crystal; symmetry; system; method; remark; result
initially bare Ni(111), after adsorbing 28.9 H per nm²; -; removal of one surface atom as Ni(g), 0.62 nm² cell; RPBE//r²SCAN+rVV10; "not checked against measurements; an upper bound; its electronic state is in doubt"; removal energy (at the easiest site found, with any ligands taken from the surface) 4.80 eV
bare TiN(100); -; "reaction MoCl5 → MoCl4* + Cl* at a full inhibitor layer of butyltrihydroxysilane (bound by Si(nBu)(OH)3 → SiC4H11O3* + ½ H2; 5.6 per nm²), less one molecule per cell,, 1.78 nm² cell, gas at 10 Pa"; transition-state theory on rev-vdW-DF2//r²SCAN+rVV10; "not checked against measurements; an unconfirmed saddle; the adsorbed precursor is ionized, so this holds only at about one per cell; with estimated vibrations"; "Arrhenius activation energy of the reaction from the adsorbed state (400 °C) 0.63 eV; log10 of the rate constant of the reaction from the adsorbed state in s⁻¹ (400 °C) 6.0; log10 of the forward rate per site in s⁻¹, ignoring the reverse reaction (400 °C) 1.2"
gas-phase reaction MnEt(CO)5 → Mn(CO)5 + Et; -; -; a collision-limit estimate on PBE0-D3(BJ); not checked against measurements; "log10 of an upper bound on the high-pressure rate constant in s⁻¹ (200 °C) 2.1; log10 of an upper bound on the high-pressure rate constant in s⁻¹ (300 °C) 5.2; log10 of an upper bound on the high-pressure rate constant in s⁻¹ (400 °C) 7.4"
the reaction OSiO* → SiO* + O* on Al/Sc-terminated Al3Sc(111); -; -; RPBE//rev-vdW-DF2; not checked against measurements; reaction energy (each species adsorbed separately) -0.25 eV
CHCHCHCHCH* on Ru(0001); -; -; rev-vdW-DF2; this method missed its lab check; formation energy (against CH4(g) and H2(g)) 3.45 eV
low-density a-InGaZnO4 model with ρ = 5.53 g·cm⁻³; -; "O atom (bonded to 1 In and 2 Ga; 2.66 Å from the defect) at an O vacancy (charge +2; the missing O was bonded to 2 Ga and 2 Zn; nearest metals Zn at 2.1 Å, Ga at 2.3 Å, Ga at 2.4 Å, Zn at 2.4 Å and Ga at 2.9 Å)"; r2SCAN; "such values missed their lab check; a learned potential made the glass"; "quadrupole coupling C_Q of ¹⁷O 4.92 MHz; field-gradient asymmetry η 0.82"
gaseous SiCl(OH)3; -; name: chlorotrihydroxysilane; ωB97M-V without VV10//ωB97X-D3(BJ); -; dipole moment 0.65 D
α-cristobalite SiO2(101) with 4.9 single silanols per nm²; -; etch step (*O)3SiH + HF(g) → (*O)3SiF + H2(g) (HF replacing H), 1.63 nm² cell; transition-state theory on RPBE//r²SCAN+rVV10; r2SCAN+rVV10 missed its lab check on barriers; "log10 of the rate of crossing the barrier in s⁻¹ (from the gas at 1 Torr, per free site, 250 °C) -10.9; log10 of the rate of crossing the barrier in s⁻¹ (from the gas at 1 Torr, per free site, 600 °C) -5.4; log10 of the rate constant of crossing the barrier in s⁻¹ (from the adsorbed state, 25 °C) -17.2; log10 of the rate constant of crossing the barrier in s⁻¹ (from the adsorbed state, 250 °C) -4.4; log10 of the rate constant of crossing the barrier in s⁻¹ (from the adsorbed state, 600 °C) 2.4"
H_i defect in amorphous In-Ga-Zn oxide, cation ratio In:Ga:Zn = 1:1:4; -; over 24 sampled electron-trap-capable sites, EC − EF = 0 eV; HSE06; a learned potential made the glass; "share of sites whose stable charge is +1 96 %; share of sites whose stable charge is -1 4 %"
a regular Ga-O bond near the interface of amorphous SiO2 on β-Ga2O3(010); -; 1.5 Å into the β-Ga2O3 from interface 1, total charge 0, reaction: Ga-O + H2 → Ga-H + H-O; HSE06; "one path at one site in one model; not checked against measurements"; "energy of the initial state relative to the neutral site alone and H2 in the gas 0.98 eV; energy of the transition state relative to the neutral site alone and H2 in the gas 2.21 eV; energy of the final state relative to the neutral site alone and H2 in the gas 1.50 eV"
gas-phase reaction HfCp2Cl2 + SiH3OH → Hf(OSiH3)CpCl2 + CpH; -; "second reactant: a molecular model of a lone silanol, in its smallest model; surface modeled: silica"; ωB97X-D3(BJ); -; "Hf-O distance (new bond in the first product) 1.93 Å; Hf-O Mayer bond order (new bond in the first product) 1.04; Hirshfeld charge on the Hf in the first product 0.64 e; H-C distance (new bond in the second product) 1.11 Å; H-C Mayer bond order (new bond in the second product) 0.92"
clean W(110); -; "reaction [C8H18O3P]* + Mo(CO)6 → [C8H18O3P]Mo(CO)5* + CO at a full inhibitor layer of octylphosphonic acid (bound by OctPO3H2 → PC8H18O3* + ½ H2; 5.4 per nm²), less one molecule per cell,, 1.48 nm² slab cell, gas phase at 10 Pa"; transition-state theory on optB88-vdW//r²SCAN+rVV10; "not checked against measurements; from a constrained structure, not a true saddle; the reference layer relaxed to a lower form; with estimated vibrations"; log10 of the rate constant of the reaction from the adsorbed state in s⁻¹ (250 °C) -38.6
bare NiSi(010), in the setting Pnma, whose b is the shortest axis; -; C atom (bonded to 3 H and Ga, and to Ni of the surface) of intact adsorbed GaMe3, coverage 0.89 per nm²; PBEsol ΔSCF on r²SCAN+rVV10 geometries; "its lab check passed, but had no case like this; the thin slab distorts; the surface is metastable, as it has a lower form; at best metastable, as a reacted form is lower"; core-level C 1s binding energy (from the Fermi level, calibrated to one measured line) 283.49 eV
MoCl4 + Zn(C2H5)2 → Mo(C2H5)Cl3 + Zn(C2H5)Cl (gas-phase ligand exchange); -; -; ωB97M-V//ωB97X-D3(BJ); "not checked against measurements; a lower saddle may exist"; activation enthalpy at 298 K (from separated reactants, triplet path) -12.6 kJ/mol
wurtzite cadmium(II) selenide; P63mc; N-on-Se substitution; r²SCAN+rVV10 with HSE06 band edges + a polaron self-interaction correction; "spin-orbit coupling matters here, and is left out; may be too deep; this method missed its lab check"; "transition level above valence band (0/-1) 0.18 eV; transition level below conduction band (0/-1) 1.40 eV"
H adatom on free-standing monolayer 2H-MoS2; -; -; dielectric-dependent range-separated hybrid r²SCAN; such values missed their lab check; "transition level above valence band (+1/0) 1.53 eV; transition level below conduction band (+1/0) 1.22 eV; transition level relative to the vacuum level (+1/0) -5.13 eV; transition level above valence band (0/-1) 2.38 eV; transition level below conduction band (0/-1) 0.37 eV; transition level relative to the vacuum level (0/-1) -4.28 eV"